First-principles data

r2SCAN meta-GGA gives Y2HgO4 (C2/m) a density of 7.08 g cm⁻³, a ΔE vs. competing phases of -16 meV per atom and an E_coh of 5.76 eV atom⁻¹.
r²SCAN+rVV10 gives BaZnBiAs (I4/mmm) a density of 7.19 g cm⁻³, a ΔE vs. competing phases of 41 meV per atom, an E_coh of 3.17 eV atom⁻¹ and a Fermi-level density of states of 0.12 per eV per atom.
vdW-DF-cx predicts that rhombohedral Si₂Te (R3̄m) has a density of 4.16 g cm⁻³, a ΔE vs. competing phases of 250 meV per atom and a Fermi-level density of states of 0.44 per eV per atom.
r2SCAN meta-GGA predicts that trigonal LaZrSbO₆ (P312) has a density of 5.69 g cm⁻³, a ΔE vs. competing phases of 50 meV per atom and an E_coh of 6.16 eV atom⁻¹.